Simulation summary

Q: What does HSE06@PBE give for the (010) surface of gamma-Y2Si2O7 in P21/c (5.4 Å film)?
A: The calculated band gap is 5.48 eV.

Q: What does GGA-PBEsol give for a (10-10)-oriented rhombohedral RhCo surface in R-3m (4.5 Å film)?
A: The surface energy is 2.60 J/m².

Q: What does DFT-LDA give for As replacing Te (As_Te) in hexagonal WSeTe in P63mc (1 in 8) (remark: doubtful: it includes the strain energy of another functional's geometry)?
A: The substitution energy is 0.51 eV.

Q: What does GGA-PBE give for In replacing W (In_W) in a sheet of WTe2 (8.33% In)?
A: The work function is 4.47 eV.

Q: What does MACE-MPA-0 (machine-learned potential) give for Ta replacing Ti (Ta_Ti) (site 2 of 3) in trigonal TiSiC2 in P3m1 (1 in 9)?
A: The substitution energy is 0.20 eV.

Q: What does DFT-LDA give for hexagonal ordered LiSe0.5S0.5 in P63mc?
A: The energy of mixing from LiS and LiSe in the P63/mmc structure is 12.65 meV/atom and the highest zone-centre vibration of the computed cell is 342.1 cm⁻¹.

Q: What does r²SCAN give for Sn replacing Ru (Sn_Ru) in tetragonal RuO2 in P42/mnm (1 in 8) (remark: doubtful: it includes the strain energy of another functional's geometry)?
A: The substitution energy is -1.31 eV.

Q: What does GGA-PBE give for trigonal Co2NiAl3 in P-3m1?
A: The resistivity times mean free path, ρλ (along c) is 11.42 10⁻¹⁶ Ω m² and the energy of mixing from NiAl and CoAl in the Pm-3m structure is 21.69 meV/atom.

Q: What does PBE+D3(BJ) give for orthorhombic Ga2NAs in Pmn21?
A: The density of states within about 0.4 eV of the Fermi level is 0.087 states/eV per atom.

Task: estimate the GGA-PBE result for SnGeSi4O12 in C2 (remark: doubtful: it includes the strain energy of another functional's geometry).
Answer: energy of mixing from GeSi2O6 and SnSi2O6 in the C2 structure 2.220 meV/atom

Task: estimate the GGA-PBEsol result for a (11-20)-oriented R8 Ge surface (17.5 Å film, hydrogen-capped) (remark: doubtful).
Answer: density of states within about 0.2 eV of the Fermi level 0.047 states/eV per atom

Task: estimate the PBE+D3(BJ) result for an atomically thin sheet of monoclinic V2PAsS6 in Cm (1 layer).
Answer: mean distance to the nearest neighbour 2.228 Å, height between the outermost atoms 3.159 Å, lattice constant a 5.987 Å and lattice constant b 10.68 Å

Task: estimate the SevenNet-0 (machine-learned potential) result for a (100)-oriented monoclinic ordered Ge0.5Si0.5O2 surface in C2/m (8.7 Å film).
Answer: surface energy 1.60 J/m²

Task: estimate the r2SCAN+SOC result for S replacing Br (S_Br) in a sheet of Ca2CuO2Br2 (1 in 8) (remark: doubtful: it includes the strain energy of another functional's geometry).
Answer: substitution energy 1.87 eV

Q: What does r²SCAN give for trigonal Ti6VW3Si6 in P312?
A: The formation energy is -0.65 eV per atom.

Task: estimate the revPBE result for the (110) surface of rock-salt PbSe in Fm-3m (4.3 Å film).
Answer: electron affinity 2.90 eV
As measured, PbSe (Fm-3m) has an electron affinity of 4.2 eV.

Q: What does PBE+D3(BJ) give for a sheet of SnPtS4 in P2/m (2 layers)?
A: The electron effective mass is 0.73 electron masses.

Q: What does GGA-PBE give for P replacing Si (P_Si) (next to 1 Ge and 3 Si) in monoclinic ordered Ge0.4Si0.6 in Cm (1 in 18) (remark: doubtful: it includes the strain energy of another functional's geometry)?
A: The substitution energy is 0.48 eV.

Task: estimate the r²SCAN result for the (110) surface of LiIrGa2 in Fm-3m (8.5 Å film).
Answer: work function 4.34 eV

Q: What does DFT-LDA give for a (101)-oriented tetragonal Zr2Al surface in I4/mcm (8.5 Å film)?
A: The work function is 3.92 eV.

Task: estimate the GGA-PBEsol result for a (010)-oriented orthorhombic TiVO4 surface in Cmmm (13.0 Å film).
Answer: work function 5.35 eV

Q: What does PBE+D3(BJ) give for TeSeO6 in C2?
A: The highest zone-centre vibration of the computed cell is 675.8 cm⁻¹ and the energy of mixing from TeO3 and SeO3 in the C2/m structure is 13.53 meV/atom.

Q: What does RPBE give for monoclinic PtNi3 in C2/c?
A: The magnetic moment is 0.59 μB per atom.
When Ni0.75Pt0.25 (alloy) is measured, the saturation moment per atom is 0.44 μB.

Q: What does GGA-PBEsol give for a (010)-oriented monoclinic GeSi2N4 surface in P21/m (7.4 Å film)?
A: The surface energy is 2.62 J/m².